DFT results

amorphous In-Ga-Zn oxide (In:Ga:Zn = 3:1:1), O atom (bonded to 4 In at 2.14 to 2.20 Å), defect-free, quenched sample 2 / DFT (r2SCAN) (remark: such values missed their lab check; a learned potential made the glass; the sign means little, as η is near 1) / ¹⁷O quadrupole coupling constant (C_Q): -1.80 MHz / asymmetry η_Q of the quadrupole coupling tensor: 0.94
a-InGaZnO (In:Ga:Zn = 1:1:2), O atom (bonded to 1 Ga and 2 Zn; 3.35 Å from the defect) at an O vacancy holding one H (charge -1; as H on metal; the missing O was bonded to 1 In, 1 Ga and 2 Zn; nearest metals Zn at 1.9 Å, Zn at 1.9 Å, In at 2.5 Å, Ga at 2.9 Å and In at 3.4 Å) / LAK on r²SCAN geometries (remark: such values missed their lab check; a learned potential made the glass; it may ionize in a larger cell; metals trap two of the electrons, and in HSE06 such forms are almost never as stable as charge +1; includes a lasting rearrangement of the glass) / ¹⁷O quadrupole coupling constant (C_Q): -2.84 MHz
a-InGaZnO (In:Ga:Zn = 5:1:3), O atom (bonded to 2 In and 2 Zn; 3.77 Å from the defect) at an O vacancy holding one H (charge +1; as H on metal; the missing O was bonded to 1 Ga and 2 Zn; nearest metals Ga at 1.8 Å, Zn at 2.0 Å, Zn at 2.3 Å, Zn at 2.9 Å and Zn at 3.2 Å) / HSE06 on r²SCAN geometries (remark: such values missed their lab check; a learned potential made the glass) / ¹⁷O quadrupole coupling constant (C_Q): 1.10 MHz
amorphous indium zinc oxide with an atomic In:Zn ratio of 2:1, O atom (bonded to 1 In and 2 Zn at 1.88 to 2.07 Å), no defects, quench #2 / HSE06 on r²SCAN geometries (remark: such values missed their lab check; a learned potential made the glass; the sign means little, as η is near 1) / ¹⁷O quadrupole coupling constant (C_Q): 2.54 MHz
InGaZnO₄ (amorphous), O atom (bonded to 2 Ga and 1 Zn; 3.81 Å from the defect) at an O vacancy (charge 0; the missing O was bonded to 1 In and 3 Zn; nearest metals Zn at 1.6 Å, Zn at 1.8 Å, In at 1.9 Å, Zn at 2.5 Å and Ga at 3.3 Å) / HSE06 on r²SCAN geometries (remark: such values missed their lab check; a learned potential made the glass) / ¹⁷O quadrupole coupling constant (C_Q): 5.12 MHz
amorphous indium zinc oxide with an atomic In:Zn ratio of 1:3, O atom (bonded to 3 Zn; to 4 Zn without the defect; 1.72 Å from the defect) at interstitial H (charge +1; as a hydroxyl; nearest metals Zn at 2.5 Å, Zn at 2.5 Å, Zn at 2.5 Å, Zn at 2.6 Å and Zn at 2.7 Å) / DFT (r2SCAN) (remark: such values missed their lab check; a learned potential made the glass) / ¹⁷O quadrupole coupling constant (C_Q): 3.28 MHz / asymmetry η_Q of the quadrupole coupling tensor: 0.63
a-InGaZnO (In:Ga:Zn = 1:1:4), O atom (bonded to 1 Ga and 3 Zn at 1.82 to 2.13 Å), no defects, quench #3 / DFT (r2SCAN) (remark: such values missed their lab check; a learned potential made the glass; the sign means little, as η is near 1) / ¹⁷O quadrupole coupling constant (C_Q): 2.72 MHz / asymmetry η_Q of the quadrupole coupling tensor: 0.96
amorphous In-Ga oxide (In:Ga = 1:1), O atom (bonded to 2 In and 1 Ga at 1.88 to 2.15 Å), defect-free, quenched sample 2 / r²SCAN with semicore states (remark: such values missed their lab check; a learned potential made the glass) / ¹⁷O quadrupole coupling constant (C_Q): 5.33 MHz
amorphous In-Ga-Zn oxide (In:Ga:Zn = 1:2:1), O atom (bonded to 1 In, 1 Ga and 1 Zn; 2.58 Å from the defect) at interstitial H (charge -1; as H on metal; nearest metals Ga at 1.5 Å, Ga at 2.7 Å, In at 2.8 Å, Ga at 3.0 Å and Ga at 3.0 Å) / DFT (r2SCAN) (remark: such values missed their lab check; a learned potential made the glass; usually not the lowest form at this charge; includes a lasting rearrangement of the glass) / ¹⁷O quadrupole coupling constant (C_Q): 5.68 MHz / asymmetry η_Q of the quadrupole coupling tensor: 0.49
a-InGaZnO (In:Ga:Zn = 4:1:1), O atom (bonded to 2 In and 2 Zn; 2.97 Å from the defect) at an O vacancy holding one H (charge +1; as H on metal; the missing O was bonded to 3 In and 1 Zn; nearest metals In at 2.0 Å, In at 2.2 Å, Zn at 2.3 Å, In at 2.4 Å and Zn at 3.2 Å) / HSE06 on r²SCAN geometries (remark: such values missed their lab check; a learned potential made the glass) / ¹⁷O quadrupole coupling constant (C_Q): 2.04 MHz
a-InGaZnO (In:Ga:Zn = 2:1:2), O atom (bonded to 1 In and 2 Ga; to 2 In and 2 Ga without the defect; 3.85 Å from the defect) at interstitial H (charge -1; as a hydroxyl; nearest metals Zn at 2.3 Å, In at 2.5 Å, Zn at 2.5 Å, In at 2.6 Å and Ga at 2.7 Å) / LAK on r²SCAN geometries (remark: such values missed their lab check; a learned potential made the glass; it may ionize in a larger cell; metals trap two of the electrons, and in HSE06 such forms are almost never as stable as charge +1; includes a lasting rearrangement of the glass; the sign means little, as η is near 1) / ¹⁷O quadrupole coupling constant (C_Q): 1.86 MHz
a-InGaZnO (In:Ga:Zn = 1:3:2), O atom (bonded to 2 Ga and 1 Zn; 3.53 Å from the defect) at interstitial H (charge -1; as a hydroxyl; nearest metals Ga at 2.4 Å, Zn at 2.6 Å, In at 3.0 Å, Ga at 3.1 Å and Zn at 3.3 Å) / HSE06 on r²SCAN geometries (remark: such values missed their lab check; a learned potential made the glass; metals trap two of the electrons, and in HSE06 such forms are almost never as stable as charge +1; includes a lasting rearrangement of the glass) / ¹⁷O quadrupole coupling constant (C_Q): 6.07 MHz